Computed values

* Ga dangling bond (backed by three N) with added SH near the interface of Al2O3 on Al0.25Ga0.75N(0001), 0.8 Å deep in Al0.25Ga0.75N, interface 1, Ga-face (0001) Al0.25Ga0.75N/Al2O3: r2SCAN (remark: one site in one model; the site was built around H, so may be tight; a lower structure may be missing; the passivant also bonds to other atoms; a nearby site is lower; a lower state of another sort isn't counted; its depth differs with its charge; not checked against measurements) E_bind (> 0 for bound) with respect to free SH•, EF at VBM(Al0.25Ga0.75N) 0.41 eV
* SH-treated Ga dangling bond (N3 back-bonded) near the SiO2/GaN interface on the polar faces, 0.7 Å deep in GaN, interface 1, Ga-face (0001) GaN/SiO2: HSE06 (remark: one site in one model; the site was built around H, so may be tight; a lower structure may be missing; a nearby site is lower; a lower state of another sort isn't counted; its depth differs with its charge; not checked against measurements) dissociation energy into the defect plus a free SH radical (positive if bound), charge +1 conserved 0.58 eV